First-principles data

| Formula | Symmetry | System | Theory | Lower local-mode energy ħω_⊥ of carbon transverse to the path (frozen host) [meV] | Upper local-mode energy ħω_⊥ of carbon transverse to the path (frozen host) [meV] |
|---|---|---|---|---|---|
| WSi2 | I4/mmm | C migration by the interstitial mechanism, at the highest saddle for diffusion within the (001) plane, C next to 2 Si and 2 W, host Si displaced off the lattice sites | r²SCAN | 66 | 113 |